DFT results

[PET-OMat-S (machine-learned potential)] L10 NiPd in P4/mmm (remark: doubtful: the cell and its end members may not have kept one structure): energy of mixing from Ni and Pd in the Fm-3m structure = 23.37 meV/atom